Computed values

Calculations on a (101)-oriented Y$_5$PdIn$_4$ surface (space group P4/mmm, tetragonal) (13.8-Å-thick slab) with optB88-vdW yield a D(E) averaged from about 0.2 eV below to about 0.2 eV above E$_F$ of 0.868 states/eV per atom.
With r²SCAN, we obtain for a (100)-oriented Ti$_4$CoCu$_3$ surface (space group I4mm, tetragonal) (10.7-Å-thick slab) a D(E) averaged from about 0.2 eV below to about 0.2 eV above E$_F$ of 0.796 states/eV per atom.
Calculations on a (10-10)-oriented Cu$_4$Zn$_3$Al$_2$ surface (space group P-3m1, trigonal) (10.8-Å-thick slab) with r²SCAN yield a D(E) averaged from about 0.2 eV below to about 0.2 eV above E$_F$ of 0.308 states/eV per atom.
With vdW-DF2, we obtain for a 2D form of TiMnSe$_4$ (space group C2/m, monoclinic) (2-layer) a D(E) averaged from about 0.2 eV below to about 0.2 eV above E$_F$ of 0.351 states/eV per atom, a spin polarization near E$_F$ of -31.95 % and a largest local spin magnetic moment μ$_{spin}$ of 2.705 μ_B.
With HSE, we obtain for Ga$_3$NAsSb (space group Cm, monoclinic) a D(E) averaged from about 0.2 eV below to about 0.2 eV above E$_F$ of 0.064 states/eV per atom.
Calculations on Fe2NiTe2 (space group Ibam) with LDA yield a D(E) averaged from about 0.2 eV below to about 0.2 eV above E$_F$ of 0.992 states/eV per atom, a spin polarization near E$_F$ of -23.72 % and a largest local spin magnetic moment μ$_{spin}$ of 2.525 μ_B.
Calculations on a (100)-oriented Sc$_4$SbTe$_3$ surface (space group I4/mmm, tetragonal) (8.7-Å-thick slab) with GGA-PBEsol yield a D(E) averaged from about 0.2 eV below to about 0.2 eV above E$_F$ of 0.587 states/eV per atom.
Calculations on the (11-20) surface of BaSrZn2Sn2 (space group P-3m1) (6.9 Å film) with optPBE-vdW yield a D(E) averaged from about 0.2 eV below to about 0.2 eV above E$_F$ of 0.563 states/eV per atom.
With HSE, we obtain for a (001)-oriented BaZnSn$_2$ surface (space group Cmcm, orthorhombic) (9.5-Å-thick slab) a D(E) averaged from about 0.2 eV below to about 0.2 eV above E$_F$ of 0.381 states/eV per atom.
Calculations on a (11-20)-oriented Ba$_2$MgAu surface (space group R3m, rhombohedral) (4.7-Å-thick slab) with HISS (remark: doubtful) yield a D(E) averaged from about 0.2 eV below to about 0.2 eV above E$_F$ of 0.773 states/eV per atom.
With GGA-PBEsol, we obtain for a (001)-oriented Rh$_5$NiIn$_6$ surface (space group P2/m, monoclinic) (13.7-Å-thick slab) a D(E) averaged from about 0.2 eV below to about 0.2 eV above E$_F$ of 0.430 states/eV per atom.
Calculations on a (100)-oriented Mg$_2$LaZn$_4$ surface (space group I4/mmm, tetragonal) (10.4-Å-thick slab) with r²SCAN (remark: doubtful) yield a D(E) averaged from about 0.2 eV below to about 0.2 eV above E$_F$ of 0.450 states/eV per atom.
With r²SCAN, we obtain for the (11-20) surface of Sr2LaRh (space group R3m) (10.4 Å film) a D(E) averaged from about 0.2 eV below to about 0.2 eV above E$_F$ of 0.810 states/eV per atom.
With r²SCAN, we obtain for the (10-10) surface of BaMgCu2 (space group P63/mmc) (7.8 Å film) (remark: doubtful) a D(E) averaged from about 0.2 eV below to about 0.2 eV above E$_F$ of 0.454 states/eV per atom.
Calculations on the (010) surface of Y2IrNi (space group Amm2) (5.8 Å film) with HSE12s yield a D(E) averaged from about 0.2 eV below to about 0.2 eV above E$_F$ of 0.686 states/eV per atom.
Calculations on TaWMo2 (space group Imm2) with r²SCAN yield a D(E) averaged from about 0.2 eV below to about 0.2 eV above E$_F$ of 0.406 states/eV per atom and an average electron speed at the Fermi level of 7.649 10⁵ m/s.
Calculations on a (110)-oriented Au$_8$Ge surface (space group I4/mmm, tetragonal) (18.5-Å-thick slab) with EV93 yield a D(E) averaged from about 0.2 eV below to about 0.2 eV above E$_F$ of 0.354 states/eV per atom.
With vdW-DF2, we obtain for a 2D form of Ti$_3$Te$_2$ (space group I4/mmm, tetragonal) (1-layer slab) a D(E) averaged from about 0.2 eV below to about 0.2 eV above E$_F$ of 1.065 states/eV per atom.
Calculations on TaMnRuGa (space group F-43m, cubic) with LDA yield a D(E) averaged from about 0.2 eV below to about 0.2 eV above E$_F$ of 0.946 states/eV per atom, an average electron speed at the Fermi level of 2.107 10⁵ m/s, a spin polarization near E$_F$ of -61.35 % and a largest local spin magnetic moment μ$_{spin}$ of 0.717 μ_B.
Calculations on a (001)-oriented ReAl$_{12}$ surface (space group Im-3, cubic) (3.7-Å-thick slab) with GGA-PBEsol yield a D(E) averaged from about 0.2 eV below to about 0.2 eV above E$_F$ of 0.576 states/eV per atom.
With GGA-PBEsol, we obtain for Au$_4$Cu$_4$In (space group I4/m, tetragonal) a D(E) averaged from about 0.2 eV below to about 0.2 eV above E$_F$ of 0.262 states/eV per atom.
With HSE, we obtain for a (100)-oriented CaMgAuAl surface (space group C2/m, monoclinic) (10.3-Å-thick slab) (remark: doubtful) a D(E) averaged from about 0.2 eV below to about 0.2 eV above E$_F$ of 0.270 states/eV per atom.
With GGA-PBEsol, we obtain for a (10-11)-oriented Y$_3$Pd$_3$Ag$_2$ surface (space group P6$_3$/mcm, hexagonal) (8.8-Å-thick slab) a D(E) averaged from about 0.2 eV below to about 0.2 eV above E$_F$ of 0.635 states/eV per atom.
Calculations on a (10-10)-oriented ScNiAl surface (space group P-62m, hexagonal) (17.7-Å-thick slab) with OFR2 yield a D(E) averaged from about 0.2 eV below to about 0.2 eV above E$_F$ of 0.816 states/eV per atom.
With optPBE-vdW, we obtain for a (110)-oriented Hf$_3$Ru$_2$Ni surface (space group P4/mmm, tetragonal) (4.5-Å-thick slab) a D(E) averaged from about 0.2 eV below to about 0.2 eV above E$_F$ of 0.616 states/eV per atom.
With HISS, we obtain for a (010)-oriented Co$_2$Pt$_2$Cu surface (space group Imm2, orthorhombic) (7.2-Å-thick slab) a D(E) averaged from about 0.2 eV below to about 0.2 eV above E$_F$ of 0.299 states/eV per atom, a spin polarization near E$_F$ of -18.47 % and a largest local spin magnetic moment μ$_{spin}$ of 2.418 μ_B.
With GGA-PBEsol, we obtain for the (100) surface of CaRuCoAs2 (space group I-4m2) (4.0 Å film) a D(E) averaged from about 0.2 eV below to about 0.2 eV above E$_F$ of 0.822 states/eV per atom, a spin polarization near E$_F$ of -53.51 % and a largest local spin magnetic moment μ$_{spin}$ of 0.555 μ_B.
With rMS-RPBEl, we obtain for Ti$_2$Pt$_2$Pd (space group P4/mbm, tetragonal) a D(E) averaged from about 0.2 eV below to about 0.2 eV above E$_F$ of 0.566 states/eV per atom.
Calculations on TaW$_2$Mo (space group P4mm, tetragonal) with GGA-PBEsol yield a D(E) averaged from about 0.2 eV below to about 0.2 eV above E$_F$ of 0.414 states/eV per atom, an average electron speed at the Fermi level of 7.529 10⁵ m/s, a Voigt–Reuss–Hill shear modulus of 127.5 GPa, a Young's modulus (Voigt–Reuss–Hill average) of 332.6 GPa, an elastic tensor component C$_{11}$ of 484.3 GPa and an elastic tensor component C$_{12}$ of 185.3 GPa.
Calculations on a (100)-oriented SrRh$_2$Al$_2$ surface (space group P4/nmm, tetragonal) (4.3-Å-thick slab) with GGA-PBEsol yield a D(E) averaged from about 0.2 eV below to about 0.2 eV above E$_F$ of 0.695 states/eV per atom.
With OFR2, we obtain for a (110)-oriented Sc$_2$Ag$_2$Al surface (space group Cmmm, orthorhombic) (8.4-Å-thick slab) a D(E) averaged from about 0.2 eV below to about 0.2 eV above E$_F$ of 0.913 states/eV per atom.
Calculations on La2PdAl2 (space group C2/m) with HISS yield a D(E) averaged from about 0.2 eV below to about 0.2 eV above E$_F$ of 0.577 states/eV per atom.